Simulation summary

PBEsol ΔSCF on r2SCAN geometries predicts that a Ti atom (bonded to 2 O at 1.91 to 2.51 Å and 5 N at 2.11 to 2.40 Å; bonded to the added O; 0.3 Å outside the electrode's outer plane) at interstitial O (2.0 Å into the monoclinic HfO2(010) from the electrode's outer plane) in a stack of (010)-oriented monoclinic HfO2 between two (001)-oriented TiN electrodes with O added at an areal density of 3.7 nm⁻² (remark: atoms' shifts narrowly missed their lab check; one small model of the interface; includes a wider rearrangement of the stack) has a Ti 2p CLS vs. the same atom with the defect absent of 0.45 eV, a Ti 2p initial-state shift referenced to the same atom without the defect of 0.45 eV and a final-state (screening) contribution to the Ti 2p binding energy shift relative to the same atom in the defect-free structure of 0.00 eV.